First-principles data

compound; symmetry; system; functional; remark; result
3R-MoS2; R3m; K interstitial; r2SCAN+rVV10 with HSE06 band edges + a hydrogenic model with r2SCAN's band mass; a lower state may be missing; "(+/0) defect level above the top of the valence band 1.35 eV; (+/0) defect level below the bottom of the conduction band 0.08 eV"
β-Si3N4(0001) with surface densities of 6.0 nm⁻² for NH2 and 6.0 nm⁻² for NH; -; band of the rock of NH2 bonded to Si (3 modes per cell) at the reacting site before the step N-H* + Si(nPr)Cl3 → N-Si(nPr)Cl2* + HCl, 1.5 nm² surface cell; r2SCAN+rVV10; such values missed their lab check in r2SCAN+rVV10; "harmonic wave number of the lowest-energy mode in the band 874 cm⁻¹; ω_harm (highest mode of the band) 909 cm⁻¹"